* Hf2NbIn (P4/mmm), (001) surface: r²SCAN (remark: on the Hf side of (001), O next to Hf, H to Hf and Nb) adsorption energy ΔE_ads of H2O dissociated into neighboring fragments, calculated with r2SCAN -2.73 eV
* zirconium tantalum carbide (ZrTa3C4) (#139), (100) facet: r²SCAN (remark: on (100), O next to Zr, H to C) adsorption energy ΔE_ads of H2O dissociated into neighboring fragments, calculated with r2SCAN -0.80 eV
* barium palladium gallium germanide (BaPdGa2Ge) (#107), (103) facet: r²SCAN (remark: on the Ga side of (103), O next to Ba and Pd, H to Ga and Pd) adsorption energy ΔE_ads of H2O dissociated into neighboring fragments, calculated with r2SCAN -1.57 eV
* NbVP (Pnma), (210) surface: r²SCAN (remark: on (210), O next to Nb, H to Nb and V) adsorption energy ΔE_ads of H2O dissociated into neighboring fragments, calculated with r2SCAN -2.01 eV
* niobium chromium silicide (Nb4CrSi3) (#140), (321) facet: r²SCAN (remark: on (321), next to Nb) adsorption energy ΔE_ads of H2O dissociated into neighboring fragments, calculated with r2SCAN -2.97 eV
* TaNb2Mo2 (I4/mmm), (001) surface: r²SCAN (remark: on (001), nearest to Mo and Nb) adsorption energy ΔE_ads of H2O dissociated into neighboring fragments, calculated with r2SCAN -2.32 eV
* Na3SnSb3 (Cm), (201) surface: r²SCAN (remark: on the NaSn side of (201), O next to Na and Sn, H to Sb) adsorption energy ΔE_ads of H2O dissociated into neighboring fragments, calculated with r2SCAN -0.40 eV
* vanadium iron boride (VFe2B4) (#71), (112) facet: r²SCAN (remark: on (112), O next to V, H to B and Fe) adsorption energy ΔE_ads of H2O dissociated into neighboring fragments, calculated with r2SCAN -0.47 eV
* (10-10)-oriented 211 MAX phase Nb2AlC surface: r²SCAN (remark: on (10−10), O next to Nb, H to Al and Nb) adsorption energy ΔE_ads of H2O dissociated into neighboring fragments, calculated with r2SCAN -1.87 eV
* (110)-oriented ordered Hf0.5Zr0.5Tc surface (#225): r²SCAN (remark: on (110), O next to Hf, Tc and Zr, H to Hf and Tc) adsorption energy ΔE_ads of H2O dissociated into neighboring fragments, calculated with r2SCAN -3.08 eV
* nickel titanium silicide (Ni2TiSi) (#225), (110) facet: r²SCAN (remark: on (110), O next to Ti, H to Ni and Ti) adsorption energy ΔE_ads of H2O dissociated into neighboring fragments, calculated with r2SCAN -2.31 eV
* tantalum zinc carbide (Ta3Zn3C) (#227), (111) facet: r²SCAN (remark: on the Zn side of (111), O next to Ta and Zn, H to Ta) adsorption energy ΔE_ads of H2O dissociated into neighboring fragments, calculated with r2SCAN -2.89 eV